First-principles data

At the PBEsol ΔSCF on r2SCAN+rVV10 geometries level, a surface Ru atom (bonded to 6 Al and 4 Ru, and to Ga of the adsorbate; level with the adsorbate-free surface's top heavy atom; one of 2 alike) beside reacted GaEt3 (split into C2H5Ga (on Al and Ru) and 2 × C2H5 (on Ru)) on clean RuAl(110) (adsorption density 1.00 nm⁻²) (remark: its lab check passed, but had no case like this; other products may be lower) shows a Ru 3d5/2 BE shift from the substrate signal of 0.00 eV.